First-principles data

Al3TiRh4 (P4/mmm)
functional: PET-OMAD-S (machine-learned potential)
formation energy: -1.06 eV per atom

AgLi2PS4 (I-42m, no. 121)
functional: r2SCAN+D4
formation energy: -0.87 eV per atom